According to DFT-PBEsol, the (112̄0) face of Al₂CuAg₂ (No. 160) (d_slab = 7.1 Å) has a work function of 4.32 eV.
At the rVV10 level, Ti₂CF₂ MXene shows a volume of 11.4 Å³/atom.